Simulation summary

Formula	System	Method	Remark	Barrier out of a deeper well on the path [meV per 5-atom cell]
an α-In2Se3-type monolayer of In2Se3	at -4% biaxial strain, uniform polarization reversal at fixed lattice	r2SCAN	not checked against measurements; rough	64
an α-In2Se3-type monolayer of In2S3	at -4% biaxial strain, uniform polarization reversal at fixed lattice	r2SCAN	not checked against measurements; rough	109